formula; symmetry; system; method; remark; result
copper tin sulfide (Cu2SnS3); Imm2, #44; at 3 GPa; r²SCAN; -; near-Fermi-level density of states (DOS, window half-width ≈ 0.2 eV) 0.032 states/eV per atom
cubic MgZrF6; -; -; GGA-PBEsol; -; "ν_VRH 0.293; longitudinal sound velocity v_l (polycrystalline) 6.502 km/s; transverse acoustic velocity v_T in polycrystalline form 3.515 km/s; θ_D from elastic constants 464.3 K"
Ba4GeP; P4/mmm, #123; sheared by +3.6% between the [110] and [001] axes; GGA-PBEsol; -; lowest ω_opt(Γ) (< 0 if imaginary) 32.09 cm-1
cadmium zinc selenide (CdZnSe2); Pmc2_1, #26; -; r²SCAN; without LO-TO splitting; ω_max(Γ) 214 cm-1